Co6Fe5Mn (#71); r²SCAN; electronic DOS in a window of about ±0.4 eV centered on the Fermi energy: 0.261 states/eV per atom; spin polarization ratio near the Fermi energy: 4.72 %; maximum local spin moment: 3.446 μ_B
Zr3TaNb2N6 (P3m1), Sb substituting for Nb (site 2 of 2), 1 in 8; GGA-PBEsol; electronic DOS in a window of about ±0.4 eV centered on the Fermi energy: 0.334 states/eV per atom